Computed values

surface formed when 4.7 Cl atoms per nm² are added to clean Ge(100) with p(2×2) dimer buckling, recoil ejection of Cl from the surface, PKA: outermost Cl with 1 Cl–Ge bond to the surface, E_PKA = 4.054 eV, direction: outward normal, cell: 1.28 nm², temperature: 0 K, one trajectory by r²SCAN molecular dynamics → magnetic moment within the Cl's atomic spheres (at 13.15 fs) 0.00 μB, magnetic moment within the Cl's atomic spheres (at 25.11 fs) 0.00 μB, magnetic moment within the Cl's atomic spheres (at 43.21 fs) 0.00 μB, magnetic moment within the Cl's atomic spheres (at 67.1 fs) 0.44 μB, magnetic moment within the Cl's atomic spheres (at 93.89 fs) 0.50 μB